First-principles data

tetragonal Al4SrLi8(210) (I4/mmm) by r2SCAN meta-GGA → surface energy σ 0.80 J/m2